Simulation summary

orthorhombic Au3P (Pmmn); r²SCAN; colour parameter L* 82; CIELAB a* -2; b* 6; chroma (C*_ab) 6
cubic K2NaIrF6 (Fm-3m), 193Ir nuclear gamma resonance (NGR) spectrum; r²SCAN; Ir isomer shift relative to Ir metal -3.01 mm/s; Ir Mössbauer ΔE_Q 0.00 mm/s
orthorhombic La2Co2AlC (Immm); r²SCAN; average QTAIM atomic volume of La 23.1 Å³; average QTAIM atomic volume of Co 20.2 Å³; average QTAIM atomic volume of Al 15.1 Å³; average QTAIM atomic volume of C 13.4 Å³
monoclinic KCuP2Se5 (P21/c); r2SCAN + spin-orbit coupling; bandgap (r2SCAN, SOC included) 1.51 eV
CeRuB2 (Pnma); r²SCAN; R at λ = 450 nm 50 %; R at λ = 550 nm 49 %; R at λ = 633 nm 51 %; R at λ = 650 nm 51 %
rhombohedral Mg2Ni3Ge (R-3m); r²SCAN; average QTAIM atomic volume of Mg 5.7 Å³; average QTAIM atomic volume of Ni 17.0 Å³; average QTAIM atomic volume of Ge 18.2 Å³
Sr5Se4S (I4/mmm); r2SCAN + spin-orbit coupling; valence-band spin splitting Δ_v 0.00 meV; valence-band spin-splitting constant 0.00 eV Å; magnitude of the conduction-band spin splitting 0.00 meV; conduction band spin splitting parameter α_c 0.00 eV Å
monoclinic SrOs2O8 (C2/m); r2SCAN+rVV10; zz component of the Sr electric-field-gradient tensor in its principal axis system 5.12 ×10²¹ V/m²; asymmetry parameter of the electric field gradient at Sr 0.79; magnitude of the Sr quadrupole coupling constant 37.8 MHz; highest zero-field quadrupole resonance frequency of the Sr nuclei 5.97 MHz
hexagonal HfAuZn (P63/mmc); r²SCAN; average QTAIM atomic volume of Hf 13.6 Å³; average QTAIM atomic volume of Au 24.6 Å³; average QTAIM atomic volume of Zn 15.5 Å³
tetragonal CaAgMgF6 (P42nm); r²SCAN; mean atoms-in-molecules (AIM) charge on Ag 1.30 e; mean atoms-in-molecules (AIM) charge on Ca 1.69 e; mean atoms-in-molecules (AIM) charge on Mg 1.80 e; mean atoms-in-molecules (AIM) charge on F -0.80 e
V2CrCo3Ga2 (Pn-3m); r²SCAN; colour parameter L* 83; CIELAB a* -4; b* -3; chroma (C*_ab) 4
monoclinic Cr5Rh6Sb (C2/m); r²SCAN; heat of formation -0.23 eV/atom